DFT results

| compound | symmetry | case | theory | remark | result |
|---|---|---|---|---|---|
| the aqueous oxidation of the Si-Si bond of SiH3-SiH3 (a cluster model of silicon) by H2O2 with HCl | - | 3 further explicit waters, etchant at 1 mol/L, its parts already together, an alternative to the lowest path found, multistep oxidation | ωB97M-V/C-PCM//B3LYP-D4 | this method missed its lab check | Gibbs energy barrier at 25 °C (largest rise from the reactants or any minimum reached first) 154.0 kJ/mol |
| gas-phase reaction BCl3 + HF → BFCl2 + HCl | - | - | transition-state theory on ωB97M-V//PBE0-D3(BJ) | not checked against measurements; the barrier from the reactants' complex may be much higher | log10 of the rate per molecule in s⁻¹ under 100 Pa of the co-reactant (200 °C) -3.4; log10 of the rate per molecule in s⁻¹ under 100 Pa of the co-reactant (300 °C) -2.2; log10 of the rate per molecule in s⁻¹ under 100 Pa of the co-reactant (400 °C) -1.4 |
| tetragonal (P42/nmc) ZrO2 with Ca on 3.12% of the cation sites and compensating vacancies on 1.56% of the O sites | - | clamped to the polar phase's (111) plane at +2% biaxial strain, in its own lowest orientation, one quasi-random Zr31CaO63 cell | r2SCAN | not checked against measurements; the tetragonal cell is distorted, and is tetragonal only on average | mean optical permittivity 4.96 |
| diamond cubic Si | Fd-3m | Pt on Si's site, charge +1, spin 1/2, about C3v symmetry | HSE06 | - | net spin on all the Pt atoms 0.20 electrons; net spin on all the Si atoms 0.80 electrons |